{"compound": "ordered Sn0.5Ge0.5O2(100) slab", "space_group": "No. 119", "system": "5.9 Å slab", "method": "RPBE", "IP [eV]": 6.14}
{"compound": "BiSbSeTe2", "space_group": "No. 160", "system": "two-dimensional (2D) nanosheet, 2 ML", "method": "DFT-LDA", "remark": "doubtful", "electron affinity (EA) [eV]": 4.24}
{"compound": "Cd6Mg5HgS6Te6", "space_group": "No. 157", "method": "r2SCAN+D4", "reciprocal of the direction-averaged inverse hole effective mass [m₀]": 0.366}
{"compound": "ordered Mo0.5W0.5S3", "space_group": "No. 103", "method": "TPSS", "reciprocal of the direction-averaged inverse hole effective mass [m₀]": 1.510}
{"compound": "W3MoSe6Te2", "space_group": "No. 187", "system": "neutral tungsten antisite on the selenium site (site 1 of 3), supercell size: 36 atoms", "method": "rev-vdW-DF2", "mean radial displacement of the defect's first coordination shell (positive outward) [Å]": -0.125, "largest displacement magnitude among host-lattice atoms [Å]": 0.134}
{"compound": "TaWMoSi6(100) slab", "space_group": "No. 42", "system": "9.1 Å slab", "method": "GGA-PBEsol", "density of states within about 0.2 eV of the Fermi energy [states/eV per atom]": 0.586}
{"compound": "V3BiSb", "space_group": "No. 166", "method": "r²SCAN", "density of states within about 0.4 eV of the Fermi energy [states/eV per atom]": 0.820}
{"compound": "FeB-type YPt(010) slab", "space_group": "No. 62", "system": "9.0 Å slab", "method": "PW91", "density of states within about 0.2 eV of the Fermi energy [states/eV per atom]": 0.574}
{"compound": "TaWGeSi3", "space_group": "Amm2", "system": "(010) surface, 9.2 Å film", "method": "optB86b-vdW", "computed E_g [eV]": 0.00}
{"compound": "EuOs4Sb12", "space_group": "Im-3", "system": "neutral Os-on-Sb antisite, 34-atom cell", "method": "GGA-PBE", "remark": "doubtful", "density of states within about 0.4 eV of the Fermi energy [states/eV per atom]": 0.431, "spin polarization near the Fermi level [%]": 41.38}
{"compound": "ordered GaP0.5Sb0.5(11-20) slab", "space_group": "No. 166", "system": "5.6 Å slab", "method": "RPBE+D3", "workfunction [eV]": 4.06}
{"compound": "AlBN2", "space_group": "Pmc21", "system": "neutral H interstitial, 64-atom cell, from the pure elements", "method": "RPBE", "remark": "doubtful: it includes the strain energy of another functional's geometry", "defect formation energy [eV]": 3.55}
{"compound": "ordered Ge0.5Si2.5N4", "space_group": "No. 6", "system": "neutral silicon monovacancy (site 2 of 5), 28-atom cell, chemical potentials of the pure elements", "method": "SevenNet-0 (machine-learned potential)", "defect formation energy [eV]": 11.02}
{"compound": "Cd3HgZnTe5", "space_group": "No. 160", "method": "PET-OMAD-S (machine-learned potential)", "atomic volume [Å3/atom]": 33.0}
{"compound": "MgCd4ZnTe6", "space_group": "No. 8", "system": "antimony replacing cadmium (site 4 of 4), 1-in-12 replacement", "method": "HSE", "remark": "doubtful", "computed largest gap near E_F [eV]": 0.963}
{"compound": "Tl2AlInSe4", "space_group": "I-42m", "method": "r²SCAN", "formation energy [eV per atom]": -0.78}